Formula  Space group  Functional  RPA interlayer binding energy [meV/Å^2]
1T-platinum disulfide  P-3m1  the RPA on parting layers (on PBEsol's orbitals, with r2SCAN+D4's spacing and relaxation)  21.9